DFT results

ωB97X-D3(BJ) run on gaseous AgCl(CNMe)⁻, doublet, anion of: chloro(methyl isocyanide)silver finished: net atomic charge of silver in the Hirshfeld scheme = 0.12 e, net atomic charge of chlorine in the Hirshfeld scheme = -0.57 e, Hirshfeld charge on the methyl isocyanide ligand = -0.55 e, Hirshfeld ρs(Ag) = 0.16, Hirshfeld ρs(Cl) = 0.02, Hirshfeld spin population on the methyl isocyanide ligand = 0.82
ωB97X-D3(BJ) run on gaseous AgH⁻, doublet, anion of: silver monohydride finished: net atomic charge of silver in the Hirshfeld scheme = -0.70 e, net atomic charge of hydrogen in the Hirshfeld scheme = -0.30 e, Hirshfeld ρs(Ag) = 0.90, Hirshfeld ρs(H) = 0.10
ωB97X-D3(BJ) run on gaseous Ag(O2CH), name: (formato)silver finished: net atomic charge of silver in the Hirshfeld scheme = 0.52 e, Hirshfeld charge on the formato ligand = -0.52 e
ωB97X-D3(BJ) run on gaseous AgCl(NH3), name: amminechlorosilver finished: net atomic charge of silver in the Hirshfeld scheme = 0.23 e, net atomic charge of chlorine in the Hirshfeld scheme = -0.47 e, stockholder (Hirshfeld) charge on the ammine group = 0.23 e
ωB97X-D3(BJ) run on gaseous AgMe⁺, doublet, cation of: methylsilver finished: net atomic charge of silver in the Hirshfeld scheme = 0.78 e, methyl ligand Hirshfeld charge q(Me) = 0.22 e, Hirshfeld ρs(Ag) = 0.32, sum of Hirshfeld atomic spin populations over the methyl ligand = 0.68
ωB97X-D3(BJ) run on gaseous Ag(CO)⁻, singlet, in loosely held pieces, anion of: carbonylsilver finished: net atomic charge of silver in the Hirshfeld scheme = -0.89 e
ωB97X-D3(BJ) run on gaseous AgCp⁻, doublet, anion of: (cyclopentadienyl)silver finished: net atomic charge of silver in the Hirshfeld scheme = -0.20 e, total Hirshfeld charge of the cyclopentadienyl group = -0.80 e, Hirshfeld ρs(Ag) = 0.89, Hirshfeld α − β electron population of the cyclopentadienyl ligand = 0.11
ωB97X-D3(BJ) run on gaseous Ag(CO)⁺, singlet, cation of: carbonylsilver finished: net atomic charge of silver in the Hirshfeld scheme = 0.78 e, CO ligand charge (Hirshfeld) = 0.22 e